Zr3HfO8 in Amm2, -1.5% biaxial strain in the (001) plane by MACE-MPA-0+D3(BJ) (machine-learned potential) => strain energy Es 8.836 meV/atom, mean in-plane normal stress in the tension-positive convention -8.423 GPa
BiNaF₄ in No. 166 by HSE06@PBE => calculated minimum direct band gap 5.975 eV
FeNi in No. 123 by GGA-PBE => total magnetic moment per atom 1.47 μB per atom [expt.: Fe0.5Ni0.5 (alloy, Fm-3m): saturation moment per atom 1.56 μB (single crystal, 300 K, disordered, volume magnetization)]
SnP in I4mm by r2SCAN+D3(BJ) => density of states within about 0.2 eV of the Fermi energy 0.233 states/eV per atom, mean carrier speed at the Fermi energy 14.32 10⁵ m/s
Sn₃Si₄Ge₇ in No. 160, +1.6% biaxial strain in the (0001) plane by GFN1-xTB (tight binding) => strain energy Es 4.478 meV/atom, mean in-plane normal stress in the tension-positive convention 1.724 GPa
Cu₂CsCl₃ in No. 63, +1.5% biaxial strain in the (001) plane by GGA-PBEsol => effective mass of electrons 0.40 mₑ
NbTaO₄ in No. 113 by PBE+U => density of states within about 0.4 eV of the Fermi energy 0.443 states/eV per atom
chalcopyrite AgGaSe2 in I-42d, -3.6% biaxial strain in the (001) plane, other dimensions held by GGA-PBEsol => strain energy Es 28.85 meV/atom, mean in-plane normal stress in the tension-positive convention -5.755 GPa